Calculated properties

DFT-HSE06 predicts that La4PdPt3P2As2O4 [Fmm2, no. 42] (remark: doubtful: it includes the strain energy of another functional's geometry) has an energy of mixing from La2Pd2PAsO2 and La2Pt2PAsO2 in the P4mm structure of -9.525 meV/atom. MS-B86bl predicts that La4Pd3PtP2As2O4 [Fmm2, no. 42] (remark: doubtful: it includes the strain energy of another functional's geometry) has an energy of mixing from La2Pd2PAsO2 and La2Pt2PAsO2 in the P4mm structure of -6.095 meV/atom. DFT-HSE06 predicts that La2PdPtPAsO2 [Pmm2, no. 25] (remark: doubtful: it includes the strain energy of another functional's geometry) has an energy of mixing from La2Pd2PAsO2 and La2Pt2PAsO2 in the P4mm structure of -11.13 meV/atom.